DFT results

sphalerite-type CdTe (110) surface, film thickness 11.7 Å by revPBE+D3(BJ) (remark: doubtful: it includes the strain energy of another functional's geometry) => surface energy per unit area 0.4 J/m^2
SnGeO4 (P21/c), (001) surface, 7.6 Å film by PBEsol => surface energy per unit area 1.5 J/m^2
SnSeTe (11-20) surface (#156), film thickness 6.2 Å by PBEsol => surface energy per unit area 0.4 J/m^2
Ag (R-3m), (10-11) surface, 7.4 Å film by SCC-DFTB (tight binding) => surface energy per unit area 1.1 J/m^2 [experiment: Ag (Fm-3m): mean surface energy 1.14 J/m² (crystal-vapour)]
α-quartz SiO2 (0001) surface, film thickness 5.5 Å by LDA (remark: doubtful: it includes the strain energy of another functional's geometry) => surface energy per unit area 2.5 J/m^2 [experiment: SiO2 (quartz, P3121): mean surface energy 0.78 J/m² (powder)]
wurtzite GaP (11-20) surface (#186), film thickness 5.8 Å by PBE => surface energy per unit area 0.7 J/m^2 [experiment: GaP (F-43m): surface energy 0.94 J/m² ((110) face, fracture energy, fracture experiments)]
L12 PdAu3 (111) surface (#221), film thickness 7.1 Å by PBE (remark: doubtful: the reference from which the result counts may be unsound) => surface energy per unit area 0.9 J/m^2
CoAg (11-20) surface (#166), film thickness 6.8 Å by WC (remark: doubtful: it includes the strain energy of another functional's geometry) => surface energy per unit area 1.6 J/m^2